First-principles data

| formula | case | theory | remark | result |
|---|---|---|---|---|
| clean (110) surface of tungsten | O atom (in C11H10Co2O5; bonded to C, and to 2 W of the surface) of the adsorbed product of the step CCTBA → CO* + C11H10Co2O5* (CCTBA dissociates at its Co-C bond), at a coverage of 0.88/nm² | r²SCAN+rVV10 | the product may have lower forms | bond distance R(O–C) 1.36 angstrom; min. O-W bond length (to surface) 2.14 angstrom; longest O–W bond length to the surface 2.27 angstrom; z coordinate relative to the highest non-hydrogen atom of the slab without adsorbate 1.8 angstrom |
| α-cristobalite SiO2(101) with 4.9 single silanols per nm² | O atom (in a molecule with no bond to the surface; bonded to C and Pd; one of 4 alike) of intact adsorbed Pd(acac)2, coverage 0.61 per nm² | r²SCAN+rVV10 | - | bond distance R(O–C) 1.27 angstrom; bond distance R(O–Pd) 1.97 angstrom; z coordinate relative to the highest non-hydrogen atom of the slab without adsorbate 1.8 angstrom |
| clean (110) surface of molybdenum | O atom (bonded to C, and to 3 Mo of the surface) of intact adsorbed 2,2,6,6-tetramethyl-3,5-heptanedione (enol), at a coverage of 0.65/nm² | r²SCAN+rVV10 | - | bond distance R(O–C) 1.42 angstrom; min. O-Mo bond length (to surface) 2.10 angstrom; longest O–Mo bond length to the surface 2.56 angstrom; z coordinate relative to the highest non-hydrogen atom of the slab without adsorbate 1.6 angstrom |
| HfO$_2$($\bar{1}$11) (monoclinic, hydroxylated, 2.3 terminal OH nm⁻² + 2.3 bridging OH nm⁻²) | O atom (in C8H19HfO3; bonded to C and Hf) of the adsorbed product of the step O-Hf(OtBu)3* + H2O → O-Hf(OH)(OtBu)2* + tBuOH (earlier: Hf(OtBu)4 binds at O-H and loses OtBu as tBuOH), at a coverage of 0.76/nm² | r²SCAN+rVV10 | the product may have lower forms | bond distance R(O–C) 1.42 angstrom; bond distance R(O–Hf) 1.94 angstrom; z coordinate relative to the highest non-hydrogen atom of the slab without adsorbate 2.6 angstrom |